First-principles data

At the r²SCAN level, Pb3BiNiNb3O13 (Cc) shows a magnetic moment per atom of 0.00 Bohr magnetons per atom.
According to r²SCAN, ZrSiP (P4/nmm) has a magnetic moment per atom of 0.00 Bohr magnetons per atom.
According to r²SCAN+rVV10, Ag1 Sc1 Te2 (P3m1) has a K0 of 54 GPa.
At the r²SCAN+rVV10 level, In3 Li3 Pt4 Sn1 Ti4 (R3m) shows a formation energy of -0.77 eV per atom.
At the phonons alone in PBEsol, with the spins held in order, at 300 K level, FeCoNi2 (I4/mmm) shows a mean free path of conduction electrons at room temperature limited by lattice vibrations alone of 70.0 nm and a resistivity due to electron-phonon scattering at room temperature of 1.98 μΩ-cm.
According to r²SCAN+rVV10, TlIn4S5Br (Pmn21) has a density ρ of 5.60 g cm⁻³, an E_hull (compound itself excluded from the hull) of -15 meV per atom and a cohesive energy of 3.51 eV per atom.
According to r²SCAN, a (100) slab of Ba3 O5 Ti1 (Amm2) has a surface energy σ of 0.46 J m-2.
At the r²SCAN+rVV10 level, HgZnGeS4 (I-4) shows a magnetic moment per atom of 0.00 Bohr magnetons per atom.
According to r²SCAN, Al1 Au1 Cu1 In1 Te4 (I4̄) has a mean atomic volume of 30.1 Å³/atom.
According to r²SCAN, Ba2 Cu1 Ni2 (Cmce) has a modulus of rigidity (G) of 15 GPa and an elastic modulus of 39 GPa.
At the r²SCAN level, a (102̄) slab of Al10 Li5 N20 Nb3 V2 (P2₁) (remark: may be polar) shows a surface energy σ of 1.76 J m-2.
At the HSEsol level, Mo2 O11 Ta2 (P1̄) shows a mean atomic volume of 13.5 Å³/atom.
According to r²SCAN+rVV10, Ag1 Ho1 S2 (R3̄m) has a density ρ of 6.70 g cm⁻³ and an E_hull (compound itself excluded from the hull) of 28 meV per atom.
According to r²SCAN, Mg3 Ni2 Ti1 (Fd3̄m) has a computed bandgap of 0.00 eV.
According to r²SCAN, with independent particles, C54 NbSi2 (Fddd) has an optical constant k of the film at 365 nm of 2.53 and a film refractive index at 365 nm of 3.77.
At the r²SCAN level, Gd1 N2 Y1 (R3̄m) shows a modulus of rigidity (G) of 121 GPa and an elastic modulus of 292 GPa.